Simulation summary

migration of atomic hydrogen out toward the stepped (211) face of rhodium, H overlayer of 15.5 nm⁻² (11/cell), least-bound adatom moving from its lowest-energy site at 2.15–4.3 Å depth to its lowest-energy site at ≤ 2.15 Å, the rest remaining on the surface, no tunnelling correction by BEEF-vdW + harmonic transition-state theory on rescaled rev-vdW-DF2 geometries and vibrations (remark: not checked against measurements) => base-10 logarithm of the rate constant in s⁻¹ at 200 °C 8.3, base-10 logarithm of the rate constant in s⁻¹ at 300 °C 9.0, base-10 logarithm of the rate constant in s⁻¹ at 400 °C 9.6
amorphous In-Zn oxide (In:Zn = 5:1), O atom (bonded to 3 In and 1 Zn; 3.12 Å from the defect) at interstitial H (charge -1; as a hydroxyl; nearest metals In at 2.6 Å, In at 2.7 Å, In at 2.7 Å, In at 3.0 Å and In at 3.1 Å) by HSE06 on r2SCAN geometries (remark: such values missed their lab check; a learned potential made the glass; it may ionize in a larger cell; metals trap two of the electrons, and in HSE06 such forms are almost never as stable as charge +1; includes a lasting rearrangement of the glass) => ¹⁷O NMR quadrupolar coupling parameter C_Q 1.91 MHz
atomic I on acac-precovered Ru(0001) (2.5 acac/nm²), 1.59 nm² cell, acac: acetylacetonate by rev-vdW-DF2 => net charge of the adsorbed species by Bader analysis -0.22 e, change in work function due to adsorption -0.09 eV, maximum harmonic vibrational wavenumber of the adsorbate 123 cm^-1
an intermediate of the gas-phase protolysis PtF6 + HI → PtF5I + HF, triplet, whose only reacting bonds are the old Pt-F and the new H-F by ωB97X-D3(BJ) => ΔS(298 K, 1 bar) relative to separated reactants -102.8 J/(mol K), d(F–I) of the shorter extra bond linking the two reactants 2.44 Å, bond order (Mayer) of the shorter extra fluorine–iodine bond joining the two reactants 0.31, length of the longer additional bond between the reactants (F-I) 2.46 Å, Mayer BO (F-I, longer additional reactant–reactant bond) 0.29, r_F–H (extra reactant–reactant bond) 1.62 Å
GaN(0001), with three F for every four top Ga atoms, ligand transfer F* + Hhfac → hfac* + HF, which hands hfac to a top Ga atom (originally bonded to 3 N and 3 F), 1.40 nm² cell by transition-state theory on rev-vdW-DF2//r2SCAN+rVV10 (remark: r2SCAN+rVV10 missed its lab check on barriers; a higher saddle may lie on the way; other bonds change too; the polar slab has an unscreened field; the products lie above the transition state) => log10 k (k in s⁻¹) at 150 °C, starting from the adsorbed state 8.1, log10 k (k in s⁻¹) at 250 °C, starting from the adsorbed state 8.9, log10 k (k in s⁻¹) at 350 °C, starting from the adsorbed state 9.5
amorphous-phase AlF3, ligand transfer F* + B(CH3)3 → CH3* + BF(CH3)2, which hands CH3 to a top Al atom (originally bonded to 5 F), surface area of 1.39 nm² per cell by rev-vdW-DF2//r2SCAN+rVV10 (remark: r2SCAN+rVV10 missed its lab check on barriers; a higher saddle may lie on the way; one site of one small amorphous model) => E(TS) − E(adsorbed state) 0.95 eV, transition state energy with respect to the separated reactants 0.46 eV, energy barrier of the back reaction from the adsorbed products 0.55 eV, overall barrier including desorption (largest rise from any state to a later one) 0.95 eV
reaction SiH4* → SiH3* + H* on Si-terminated NiSi2(111) precovered with 5.2 CH2CHCH2 per nm², in-plane cell area 1.15 nm² by harmonic transition-state theory on optB88-vdW//rev-vdW-DF2 (remark: the same calculation in rev-vdW-DF2 missed its lab check on clean surfaces' barriers; the surface itself rearranges; the layer has a lower arrangement that the search missed; the search may have missed a lower arrangement of the layer) => log10(kf/s⁻¹) at 200 °C -5.1, log10(kf/s⁻¹) at 300 °C -2.5, log10(kf/s⁻¹) at 400 °C -0.6, log₁₀(k_−1/s⁻¹), reverse step, per site with θ = 1 for each reacting adsorbate, T = 300 °C -3.9
amorphous Ga-Zn oxide (Ga:Zn = 1:1), O atom (bonded to 1 Ga and 2 Zn; 2.36 Å from the defect) at interstitial H (charge -1; as a hydroxyl; nearest metals Zn at 2.4 Å, Zn at 2.4 Å, Zn at 2.6 Å, Zn at 2.7 Å and Zn at 3.2 Å) by r²SCAN (remark: not checked against measurements; a learned potential made the glass; metals trap two of the electrons; includes a lasting rearrangement of the glass; without the cell's charged background, about 0.2 eV higher per unit of positive charge; with the core hole its sign may differ) => initial-state O 1s core-level binding energy shift relative to the O average in the defect-free film -0.57 eV, initial-state O 1s core-level shift (CLS) from the same atom's binding energy in the pristine structure 0.38 eV
α-cristobalite SiO2(101) surface with 4.9 single silanol groups per nm², band of the rock of CH3 bonded to N (mixed with the antisymmetric N-C stretch of CH3 bonded to N; the 3rd highest in wavenumber of 3 such; one mode per cell) at the reacting site after the step Zn-O-H* + Hf(NMe2)4 → Zn-O-Hf(NMe2)3* + HNMe2 (earlier: ZnMe2 binds at O-H and loses Me as CH4, then H2O replaces the grafted group's Me with OH, releasing CH4), in-plane cell area of 1.6 nm² by r2SCAN+rVV10 (remark: the product may have lower forms) => band composition (share of the assigned motion) 43 %
freestanding (001)-oriented ZrO2 thin film 6 cation layers thick, cut from the ferroelectric orthorhombic Pca2_1 phase, polar axis: c, cell: 1x2 (53 Å²), adsorbates per cell: 2 each of OH⁻ (positive face) and H⁺ (negative face), dopants per cell: 2 Sc on Zr sites (middle layers), O vacancies per cell: 1 by PBEsol on r2SCAN+rVV10 geometries (remark: not checked against measurements; the doped film is only metastable; includes a lasting rearrangement of the host; includes a rearrangement of a face) => Sc dopant solution energy vs. bixbyite Sc2O3 taken in and monoclinic ZrO2 expelled 0.128 eV per Sc
HZO [Pc, No. 7], Ta–Y defect pair (TaHf–YZr), polar orthorhombic phase, Hf and Zr in alternate (001) planes, charge +1, spin 1/2, about C1 symmetry, nucleus: O with 2 Hf at 2.05 to 2.28 Å and 1 Zr at 2.17 Å, 2.39 Å from the atom with the most spin by HSE06 (remark: a lower, rearranged state exists) => ¹⁷O isotropic hyperfine coupling constant -35.2 MHz, A_dip(¹⁷O) (A∥ = A_iso + 2A_dip) -41.9 MHz, CQ(¹⁷O) -4.15 MHz, quadrupolar asymmetry parameter ηQ 0.46, Voronoi atomic spin population ρ 0.254 electrons, s-projected spin magnetization within the atom's PAW sphere 0.006 electrons
La-doped ferroelectric orthorhombic HfO2 (Pca2_1) with 12.5% of the cations substituted, the dopants clustered on neighboring sites and charge-compensating vacancies on 3.12% of the O sites, Hf28La4O62 cell relaxed to zero stress, spatially uniform P reversal passing through the tetragonal configuration by PBEsol (remark: not checked against measurements; the polar phase is strongly distorted) => energy barrier to polarisation reversal, ΔEb 12.6 meV per formula unit, ΔE between final and initial polarization states, E_final − E_initial, with dopants kept on their original sites 0.3 meV per formula unit, ferroelectric polarization Ps along c, half of the total reversal 2P_s 38.4 μC/cm2